1. COH(ads) → OH(ads) + C(ads) on Mo(321): rev-vdW-DF2 (remark: this method missed its lab check) activation barrier from the adsorbed reactant 0.31 eV
2. gas-phase dissociation ScH(NHMe)2⁺ (rearranged) → ScH(NHMe) + NHMe⁺ (rearranged): ωB97M-V//ωB97X-D3(BJ) (remark: not checked against measurements) dissociation energy at 0 K 3.45 eV
3. monoclinic TaTe₂ (C2/m, #12), r2SCAN-relaxed structure, b < c < a: r2SCAN (remark: without dispersion, so weakly bound layers or chains may lie too far apart) product ρλ of resistivity and mean free path (constant mean free path, from the conductivity's mean over directions) 39.6 ×10⁻¹⁶ Ω m²
4. antipolar orthorhombic (Pbca) ZrO₂ doped with 6.25 cat.% Gd, charge-compensated by oxygen vacancies on 1.56% of the O sites, in-plane lattice fixed to the polar phase's (111) plane at -2% biaxial strain, most stable orientation of this phase, one Zr₃₀Gd₂O₆₃ special quasirandom structure: r2SCAN (remark: not checked against measurements; the polar phase is strongly distorted) energy relative to the polar Pca21 film -1.0 meV per formula unit
5. SiI₂N(C(CH₃)(NCH(CH₃)₂))(CH(CH₃)₂) adsorbate on the Ni/Si-terminated NiSi(111) slab: rev-vdW-DF2 shortest bond from adsorbate N to surface Si 1.90 Å, shortest bond from adsorbate Si to surface Ni 2.20 Å, shortest bond from adsorbate I to surface Si 2.82 Å, longest C-C bond length within the adsorbate 1.53 Å, longest C-N bond length within the adsorbate 1.50 Å, N-Si bond length within the adsorbate 1.86 Å
6. La/Al co-doped SrTiO₃ perovskite (1 La replacing Sr and 1 Al replacing Ti per 4 f.u.), lowest arrangement found, (001) film clamped to the lattice of LaNiO3, space group P2, pseudocubic axes a ≤ b: PBEsol (remark: not checked against measurements; for one orientation of the dopants; omits the quantum motion that keeps real SrTiO3 non-polar; includes local shifts around the defects) mean polar displacement of Ti along a 0.000 Å, mean polar displacement of Ti along b 0.000 Å, mean polar displacement of Ti along c 0.005 Å, ionic polarization from formal charges 0.5 μC/cm²
7. TaC (Fm-3m), interstitial N, most stable site, N next to 1 C: r2SCAN shortest N-C distance 1.34 Å, distance of N from the nearest ideal C site 1.01 Å
8. amorphous HfO2 with 6.7 OH per nm², reaction MoO2Cl2 → MoO2Cl* + Cl* at a full inhibitor layer of 3-hexyne (bound by hexyne + H* → C6H11*; 2.5 per nm²), 1.19 nm² cell, gas at 10 Pa: transition-state theory on optB88-vdW//r2SCAN+rVV10 (remark: not checked against measurements; from a constrained structure, not a true saddle; one patch of a glass that a learned potential made; the product can fall back, so it assumes a further step that takes 1 s; the true top may be higher; with estimated vibrations) log10 of the net rate per site in s⁻¹, ignoring competing reactions (250 °C) -7.7, log10 of the net rate per site in s⁻¹, ignoring competing reactions (400 °C) -9.1, log10 of the net rate per site in s⁻¹, ignoring competing reactions (550 °C) -9.9
9. Ru(0001) with a quarter monolayer of atomic oxygen adsorbed at hcp hollows in a (2×2) arrangement, Cl atom (bonded to Al, and to Ru of the surface) of intact adsorbed AlCl3, coverage 0.99 × 10¹⁴ cm⁻²: r2SCAN on r2SCAN+rVV10 geometries Bader charge of Cl (ground state) -0.69 e, Bader charge of Cl (with the core hole, counting its charge) -0.06 e, adsorbate's gain of Bader electrons with the core hole (which overstates the charge transfer) 0.36
10. alpha-Al₂O₃, Si substitutional on O, relaxed off-site Si, interstitial–vacancy-like configuration, defect charge +4: PBEsol (partly with r2SCAN force constants) + T-matrix (remark: not checked against measurements; the defect's scattering is probably a little low; a weak resonance can come from the cell's size) resonant phonon-scattering frequency 3.4 THz
11. hydrogen-covered germanium (111), band of the bend of GeH bonded to three Ge (2 modes per cell) at the reacting site before the step AsH3(g) + H* → AsH2* + H2(g) (at a surface Ge atom), supercell cross-section 1.2 nm²: r2SCAN+rVV10 (remark: not checked against measurements; this method's intensities are noisy on Si and Ge, and weak ones by twofold or more) infrared intensity (per cell, field normal to the surface) 0.3 km/mol
12. non-crystalline In–Ga–Zn oxide with [In]:[Ga]:[Zn] = 1:1:4, Zn atom (bonded to 4 O; 3.96 Å from the defect) at an O vacancy (charge 0; the missing O was bonded to 4 Zn; nearest metals Zn at 1.7 Å, Zn at 1.9 Å, Zn at 1.9 Å, Zn at 3.0 Å and In at 3.4 Å): r2SCAN (remark: not checked against measurements; a learned potential made the glass; with the core hole its sign may differ) initial-state Zn 1s binding-energy shift (relative to its element's mean in the defect-free film) 0.00 eV, initial-state Zn 1s binding-energy shift (relative to the same atom without the defect) -0.05 eV
13. benzene adsorbed on bare θ-TaN(0001), ending in Ta, associative (non-dissociative) adsorption at 1.12 nm⁻²: vdW-DF2 (remark: the same calculation in r2SCAN+rVV10 missed its lab check; the surface is metastable, as it has a lower form) adsorption energy (negative if bound) -0.43 eV
14. monoclinic (P21/c) Hf0.5Zr0.5O2 with Ti on 18.8% of the cation sites, stress-free, one quasi-random Hf13Zr13Ti6O64 cell: HSE06 on r2SCAN+rVV10 geometries (remark: not checked against measurements) energy relative to the polar Pca21 phase -77.3 meV per formula unit
15. non-crystalline In–Ga–Zn oxide with [In]:[Ga]:[Zn] = 3:1:2, O atom (bonded to 4 In; 3.24 Å from the defect) at an O vacancy holding two H (charge 0; as two H on metals; the missing O was bonded to 2 In, 1 Ga and 1 Zn; nearest metals In at 2.1 Å, In at 2.1 Å, Ga at 2.3 Å, Zn at 2.8 Å and Ga at 3.3 Å): LAK on r2SCAN geometries (remark: such values missed their lab check; a learned potential made the glass; includes a lasting rearrangement of the glass) quadrupole coupling C_Q of ¹⁷O 1.15 MHz
16. gas-phase dissociation ZnEt2(NH3) → ZnEt(NH3) + C2H5: ωB97M-V//ωB97X-D3(BJ) (remark: not checked against measurements) bond dissociation energy at 0 K 2.91 eV
17. α-quartz SiO₂, B substitutional on Si paired with an As substitutional on Si, charge -1, spin 1/2, about C1 symmetry, nucleus: B with 4 O at 1.45 to 1.49 Å, part of the defect, 2.9 Å from the atom with the most spin: DD-PBE0 on HSE06 geometries (remark: this charge is never the stable one) isotropic ¹¹B hyperfine coupling a -8.14 MHz, axial ¹¹B hyperfine coupling b (A∥ = a + 2b) 1.84 MHz, quadrupole coupling eQVzz/h of ¹¹B -0.32 MHz, net spin on the atom (in its Voronoi cell) -0.002 electrons
18. an extra Sn atom in organosilicate glass (SiCOH) with CH2 as a quarter of its bridges, charge +2, mean over cells' lowest sites: r2SCAN (remark: this method missed its lab check; the glass is a bond-switching model) distance from Sn to its nearest atom 2.40 Å
19. the aqueous cleavage of the Ge-H bond of GeH(GeH3)2-H (a cluster model of germanium) by F⁻, 2 further explicit waters, etchant at 1 mol/L, direct path with no adduct: ωB97M-V/C-PCM//B3LYP-D4 (remark: this method missed its lab check; the change with temperature is unreliable; ωB97M-V's barriers for Ge and SiGe are far above those from measured etch rates) log10 of the Eyring rate per bond in s⁻¹ (80 °C, 1 mol/L of etchant) -13.5
20. the first transition state in the aqueous cleavage of the B-O bond of B(OH)2-OSi(OH)3 (a cluster model of borosilicate glass) by H2PO4⁻, 3 further explicit waters, etchant at 1 mol/L, associative path; at this point: B-O forms: B3LYP-D4/C-PCM B-O distance (bond to the leaving group) 1.402 Å, magnitude of the imaginary frequency 211 cm-1, B-O distance (forming bond) 1.995 Å, angle between the forming bond and the bond to the leaving group 99 degrees
21. ordinary bond between two As atoms in the near-interface region of Al₂O₃ on (001)-oriented, As-terminated In₀.₅Ga₀.₅As, 1.2 Å into the In0.5Ga0.5As from interface 1, the upper As-terminated (001) face of In0.5Ga0.5As against Al2O3, total charge 0, reaction: among the atoms of As-As + H2, a step that breaks As-As and H-H and forms As-H and As-H: HSE06 + transition-state theory with a kT/h prefactor (remark: one path at one site in one model; a more direct path may be much lower; not checked against measurements) log10 of the zero-point-corrected forward rate per second (at 125 °C) 0.3, log10 of the zero-point-corrected forward rate per second (at 400 °C) 5.7, log10 of the zero-point-corrected reverse rate per second (at 125 °C) 4.9, log10 of the zero-point-corrected reverse rate per second (at 400 °C) 8.4
22. 4H-SiC, O interstitial paired with a F substitutional on C, 4H polytype, charge +1, Cs symmetry, local vibrational mode: the only one, an asymmetric Si-O-Si stretch: RPBE at r2SCAN's lattice harmonic wavenumber 1019 cm-1
23. 2H-MoTe₂, P interstitial: DD-RSH-CAM (remark: a lower state may be missing; this method missed its lab check) highest stable charge 1 e, lowest stable charge 0.00 e
24. bimolecular gas-phase exchange AlF₃ + AlH₃ → AlHF₂ + AlH₂F: ωB97X-D3(BJ) Al-F distance (reacting bond in the first reactant) 1.64 Å, Al-F Mayer bond order (reacting bond in the first reactant) 1.15, Hirshfeld charge on the Al in the first reactant 0.86 e, Al-H distance (reacting bond in the second reactant) 1.59 Å, Al-H Mayer bond order (reacting bond in the second reactant) 0.95, Hirshfeld charge on the Al in the second reactant 0.49 e
25. monoclinic (P21/c) Hf0.5Zr0.5O2 with Si on 6.25% of the cation sites, clamped to the polar phase's (001) plane at +2% biaxial strain, in its own lowest orientation, one quasi-random Hf15Zr15Si2O64 cell: r2SCAN+rVV10 (remark: not checked against measurements) theoretical band gap (counting any defect levels) 4.4 eV
26. wurtzite-type AlN with magnesium substituted on 16.7% and zirconium on 16.7% of the cation sites, (0001) monodomain film, in-plane biaxial strain -2%, a single quasi-random Al₃₂Mg₈Zr₈N₄₈ configuration: PBEsol (remark: the same calculation in r2SCAN+rVV10 missed its lab check) piezoelectric constant d33,f of a clamped film (along its normal) 7.28 pm/V
27. interstitial N at the (011) twin boundary in C54 TiSi2, 0.88 solute atoms per nm², with a the shortest axis and c the longest: r2SCAN shortest N-Si distance 1.72 Å, shortest N-Ti distance 1.91 Å, Bader charge of the N solute -2.19 e, expansion normal to the boundary, relative to the clean one 0.05 Å
28. amorphous InGaZnO4 of low density (4.75 g/cm³), O atom (bonded to 1 In and 2 Zn; 3.36 Å from the defect) at an O vacancy (charge 0; the missing O was bonded to 1 In and 2 Zn; nearest metals In at 2.0 Å, Zn at 2.2 Å, Zn at 2.6 Å, Ga at 3.1 Å and Ga at 3.3 Å): LAK on r2SCAN geometries (remark: such values missed their lab check; a learned potential made the glass; includes a lasting rearrangement of the glass) quadrupole coupling C_Q of ¹⁷O 3.70 MHz
29. orthorhombic Ba₃Ge₅ (Cmcm, #63), DFT-r2SCAN optimised structure, b0 < a0 < c0: LAK + Boltzmann transport with a constant mean free path (remark: the same calculation in r2SCAN missed its lab check) apparent carrier density from the size of the mean Hall coefficient at 295 K 3.08 ×10²² cm⁻³, Hall mobility at 295 K per nm of mean free path 0.548 cm²/(V s)
30. the reaction SiClF2* → SiF2* + Cl* on Si-terminated Mo3Si(110): r2SCAN+rVV10//rev-vdW-DF2 (remark: not checked against measurements) reaction energy (each species adsorbed separately) 0.37 eV
31. rock salt AlN with Zn on 6.25% of the cation sites and Mo on 2.08% of the cation sites, stress-free, one quasi-random Al44Zn3MoN48 cell: r2SCAN+rVV10 mean Bader charge of Al 2.54 e, mean Bader charge of Zn 1.22 e, mean Bader charge of Mo 2.39 e, mean Bader charge of N -2.46 e
32. Al(Me-amd)I adsorbed on Al/Co-terminated CoAl(110), Me-amd: N,N'-dimethylacetamidinate: rev-vdW-DF2 (remark: this method missed its lab check; a bond is so stretched that an adsorbate may be little more than its pieces) formation energy (against Al(s), CH4(g), NH3(g), HI(g) and H2(g)) -0.46 eV